Simulation summary

Fe2PtNi4 [Imm2] / BEEF-vdW / density of states N(E) averaged over approximately E_F ± 0.2 eV: 0.988 states/eV per atom / spin polarisation of the electronic states near the Fermi level: -67.32 % / largest local magnetic moment (spin contribution): 2.711 μ_B
orthorhombic ordered Ti0.75Zr0.25C [Cmmm], on the lattice of Ti3VC4 / r2SCAN / density of states N(E) averaged over approximately E_F ± 0.2 eV: 0.126 states/eV per atom
tetragonal Co2Pt2PdNi intermetallic [P4mm], +1.5% biaxial strain in the (001) plane, other dimensions held / AM05 / density of states N(E) averaged over approximately E_F ± 0.2 eV: 1.186 states/eV per atom / spin polarisation of the electronic states near the Fermi level: -65.48 % / largest local magnetic moment (spin contribution): 1.907 μ_B
tetragonal Fe6GaCd intermetallic [P4/mmm] / WC / density of states N(E) averaged over approximately E_F ± 0.2 eV: 0.660 states/eV per atom / spin polarisation of the electronic states near the Fermi level: -67.30 % / largest local magnetic moment (spin contribution): 2.611 μ_B
A15 Nb3Pt [Pm-3n], -3% biaxial strain in the (110) plane / LDA / density of states N(E) averaged over approximately E_F ± 0.2 eV: 1.198 states/eV per atom
orthorhombic vanadium zinc oxide V2ZnO [Cmcm] / HSE06 / density of states N(E) averaged over approximately E_F ± 0.2 eV: 0.336 states/eV per atom
orthorhombic UCo2Ni2In intermetallic [Imm2] / PBEsol / density of states N(E) averaged over approximately E_F ± 0.2 eV: 0.838 states/eV per atom
tetragonal V3Zn2 intermetallic [I4/mmm], +0.5% uniaxial strain along [110] / PBEsol / density of states N(E) averaged over approximately E_F ± 0.2 eV: 0.740 states/eV per atom / energy difference ΔE with respect to the unstrained lattice: -0.047 meV/atom / σ (uniaxial, tension positive): -0.377 GPa